Pt diffusion along the Σ5(210)[001] STGB in fcc Rh was studied in PBEsol (remark: the same calculation in r2SCAN missed its lab check), where its migration barrier of the pair of substitutional Pt and a vacancy on Rh sites (along [001]) equals 1.31 eV, its migration barrier of the pair of substitutional Pt and a vacancy on Rh sites (along [1-20]) equals 1.55 eV, its migration barrier of the Pt interstitial or interstitialcy (along [001]) equals 1.38 eV and its migration barrier of the Pt interstitial or interstitialcy (along [1-20]) equals 1.69 eV.